Within r2SCAN, YLuN2 (P-3m1) (remark: doubtful) is found to have an extinction coefficient at 589 nm of 0.789.

Within PBEsol, CoCuSn (I4mm, No. 107) (under 8 GPa pressure) is found to have a volume of 13.3 Å³ per atom.

Within MACE-MPA-0 (machine-learned potential), LaCo4Si (Cmmm, No. 65) is found to have a bulk modulus of 128 GPa.

Within HSE06, Nb3CrAl2Ge2 (P3m1, No. 156) (remark: not the ground state) is found to have a density of states within about 0.2 eV of the Fermi level of 0.408 states/eV per atom, a spin polarisation near the Fermi level of 9.98 % and a largest spin moment on one atom of 3.913 μB.